Simulation summary

At the r2SCAN level, a vanadium substitutional on Mo in mercury molybdenum oxide (Hg2Mo2O7) in P2/c, #13 (1 out of 8) (remark: doubtful: the cells may differ in a second way, such as a distortion that only some of them made, so their differences needn't come from the stated change) shows an a of 5.953 angstrom, a lattice constant b of 3.910 angstrom, a lattice parameter c of 14.25 angstrom and a ΔV_atom/V_atom of -4.122 %.